Computed values

When AlB8TaZr2 [P6/mmm, No. 191] is calculated with r²SCAN, the first-neighbor distance r(B–B) is 1.79 Å, the Al–B nearest-neighbor distance is 2.40 Å, the Ta–B nearest-neighbor distance is 2.43 Å and the Zr–B nearest-neighbor distance is 2.51 Å.

We ran r²SCAN on VMn2Pd6 [Fmmm] and found that its Mn–Pd nearest-neighbor distance is 2.67 Å and its V–Pd nearest-neighbor distance is 2.67 Å.

We ran r²SCAN on Y2ScMg [P4/mmm] and found that its Y–Mg nearest-neighbor distance is 3.33 Å and its Y–Sc nearest-neighbor distance is 3.39 Å.

We ran r²SCAN on Ag2AuZn [P4/mmm] and found that its first-neighbor distance r(Ag–Ag) is 2.80 Å and its Au–Zn nearest-neighbor distance is 2.80 Å.

When CaZrO3 [P4/mbm] is calculated with r²SCAN, the Zr–O nearest-neighbor distance is 2.06 Å and the Ca–O nearest-neighbor distance is 2.49 Å.

We ran r²SCAN on C2InZnZr4 [P-6m2, No. 187] and found that its Zr–C nearest-neighbor distance is 2.29 Å, its Zr–Zn nearest-neighbor distance is 3.01 Å and its Zr–In nearest-neighbor distance is 3.18 Å.

We ran r²SCAN on Bi6Br12Ca5O8 [Immm, No. 71] and found that its Bi–O nearest-neighbor distance is 2.27 Å, its Ca–O nearest-neighbor distance is 2.39 Å, its Ca–Br nearest-neighbor distance is 2.67 Å and its Bi–Br nearest-neighbor distance is 3.20 Å.

We ran r²SCAN on Al5MgRh6 [Immm, No. 71] and found that its Rh–Al nearest-neighbor distance is 2.57 Å and its Mg–Rh nearest-neighbor distance is 2.62 Å.

When Au2PtSn4 [C2/m, No. 12] is calculated with r²SCAN, the Pt–Sn nearest-neighbor distance is 2.72 Å and the Au–Sn nearest-neighbor distance is 2.75 Å.

We ran r²SCAN on Hf2IrMn [P4/mmm, No. 123] and found that its Hf–Mn nearest-neighbor distance is 2.72 Å and its Hf–Ir nearest-neighbor distance is 2.82 Å.

We ran r²SCAN+rVV10 on Ce2Rb3Te6Y [C2/m, No. 12] and found that its Y–Te nearest-neighbor distance is 3.12 Å, its Ce–Te nearest-neighbor distance is 3.21 Å and its Rb–Te nearest-neighbor distance is 3.61 Å.

We ran r²SCAN+rVV10 on Ag2AsMnSe4 [I-4, No. 82] and found that its Mn–Se nearest-neighbor distance is 2.48 Å, its As–Se nearest-neighbor distance is 2.49 Å and its Ag–Se nearest-neighbor distance is 2.62 Å.

We ran r²SCAN+rVV10 on I5RbTl4 [Immm, No. 71] and found that its Tl–I nearest-neighbor distance is 3.47 Å and its Rb–I nearest-neighbor distance is 3.51 Å.

We ran r²SCAN on La5ZnGa4 [P4/mmm] and found that its La–Ga nearest-neighbor distance is 3.23 Å and its La–Zn nearest-neighbor distance is 3.27 Å.

We ran r²SCAN+rVV10 on Br6CaHoNa [P-31c, No. 163] and found that its Ho–Br nearest-neighbor distance is 2.78 Å, its Ca–Br nearest-neighbor distance is 2.88 Å and its Na–Br nearest-neighbor distance is 2.97 Å.

We ran r²SCAN on Ca3Ga2Pd4 [C2/m, No. 12] and found that its Pd–Ga nearest-neighbor distance is 2.53 Å and its Ca–Pd nearest-neighbor distance is 2.95 Å.

When B3CaHO6 [Pna21, No. 33] is calculated with r²SCAN, the H–O nearest-neighbor distance is 0.97 Å, the B–O nearest-neighbor distance is 1.37 Å and the Ca–O nearest-neighbor distance is 2.33 Å.

When Ag5Au7 [C2/m, No. 12] is calculated with r²SCAN, the first-neighbor distance r(Ag–Ag) is 2.89 Å, the Ag–Au nearest-neighbor distance is 2.89 Å and the first-neighbor distance r(Au–Au) is 2.90 Å.

When Y3Au4Zn2 [Amm2] is calculated with r²SCAN, the Au–Zn nearest-neighbor distance is 2.66 Å, the first-neighbor distance r(Au–Au) is 2.93 Å and the Y–Au nearest-neighbor distance is 2.95 Å.

When Ge2NiRhSr [P4/nmm, No. 129] is calculated with r²SCAN, the Ni–Ge nearest-neighbor distance is 2.42 Å, the Rh–Ge nearest-neighbor distance is 2.48 Å and the Sr–Ni nearest-neighbor distance is 3.23 Å.

We ran r²SCAN on Li3MnN3Na [R-3, No. 148] and found that its Mn–N nearest-neighbor distance is 1.69 Å, its Li–N nearest-neighbor distance is 1.98 Å and its Na–N nearest-neighbor distance is 2.57 Å.

When CoLa4LiO8 [Cmmm, No. 65] is calculated with r²SCAN+U, the Co–O nearest-neighbor distance is 1.84 Å, the Li–O nearest-neighbor distance is 1.91 Å and the La–O nearest-neighbor distance is 2.36 Å.

We ran r²SCAN on V3Fe3C [Fd-3m] and found that its V–C nearest-neighbor distance is 2.04 Å and its first-neighbor distance r(Fe–Fe) is 2.36 Å.

We ran r²SCAN on CrFeRh14 [P4/mmm, No. 123] and found that its Cr–Rh nearest-neighbor distance is 2.67 Å, its Fe–Rh nearest-neighbor distance is 2.67 Å and its first-neighbor distance r(Rh–Rh) is 2.67 Å.

When Mn4MoV [C2, No. 5] is calculated with r²SCAN, the first-neighbor distance r(Mn–Mn) is 2.34 Å, the V–Mn nearest-neighbor distance is 2.72 Å and the Mo–Mn nearest-neighbor distance is 2.78 Å.

We ran r²SCAN on K3ScNb2O8 [P-3m1] and found that its Nb–O nearest-neighbor distance is 1.79 Å, its Sc–O nearest-neighbor distance is 2.12 Å and its K–O nearest-neighbor distance is 2.49 Å.

When CoFe4RhSi2 [P-4m2, No. 115] is calculated with r²SCAN, the Fe–Co nearest-neighbor distance is 2.41 Å, the first-neighbor distance r(Fe–Fe) is 2.41 Å, the Fe–Si nearest-neighbor distance is 2.43 Å and the Rh–Si nearest-neighbor distance is 2.48 Å.

When Al13Au9La4 [P-6m2, No. 187] is calculated with r²SCAN, the Au–Al nearest-neighbor distance is 2.55 Å and the La–Au nearest-neighbor distance is 3.23 Å.

We ran r²SCAN+rVV10 on C4H16ClI5N8S4 [P21/c] and found that its H–N nearest-neighbor distance is 1.02 Å, its C–N nearest-neighbor distance is 1.31 Å, its C–S nearest-neighbor distance is 1.78 Å, its H–Cl nearest-neighbor distance is 2.16 Å, its H–I nearest-neighbor distance is 2.62 Å and its first-neighbor distance r(I–I) is 2.94 Å.

When Ca2GaGe3Zn4 [P-4m2, No. 115] is calculated with r²SCAN, the Zn–Ge nearest-neighbor distance is 2.42 Å, the Zn–Ga nearest-neighbor distance is 2.56 Å and the Ca–Ge nearest-neighbor distance is 3.19 Å.

We ran r²SCAN on B6CoSc2 [Pbam, No. 55] and found that its first-neighbor distance r(B–B) is 1.68 Å, its Co–B nearest-neighbor distance is 2.20 Å and its Sc–B nearest-neighbor distance is 2.43 Å.

When GaS3Sn [P21, No. 4] is calculated with r²SCAN+rVV10, the Ga–S nearest-neighbor distance is 2.25 Å and the Sn–S nearest-neighbor distance is 2.61 Å.